compound; space group; system; theory; density of electronic states g(E) within roughly 0.2 eV on either side of the Fermi level [states/eV per atom]
NbIrSi; Pnma; (100) surface, 6.4 Å film; PW91; 0.539